Simulation summary

Calculations on trigonal Pt3SSe3Te2 in P3m1, no. 156 ((0001) plane strained biaxially by +0.5%) with PBE+D3(BJ) (remark: doubtful) yield a density of states within about 0.2 eV of the Fermi level of 0.302 states/eV per atom.